crystal  system  functional  remark  initial-state ΔBE(In 1s) vs. the In mean in the defect-free film [eV]  In 1s binding energy shift in the initial-state approximation, relative to the same atom without the defect [eV]
low-density amorphous InGaZnO4 (5.53 g/cm³)  In atom (bonded to 6 O; 3.68 Å from the defect) at an O vacancy holding two H (charge 0; as two H on metals; the missing O was bonded to 3 In and 1 Ga; nearest metals Ga at 1.9 Å, In at 2.3 Å, In at 2.4 Å, In at 2.8 Å and In at 3.6 Å)  r²SCAN  not checked against measurements; a learned potential made the glass; includes a lasting rearrangement of the glass; with the core hole its sign may differ  -0.35  -0.12